Calculations on Ni12Sn3Te2 (I4mm) (wavelength: 633, thickness: 10) with r²SCAN, from the optical spectrum yield a conduction-electron plasma energy of 2.50 eV.